Simulation summary

Calculations on NiLa2Sr in R3m with r²SCAN yield a rms Fermi velocity of 2.94 ×10⁵ m/s and a spin polarisation of current of 6 %.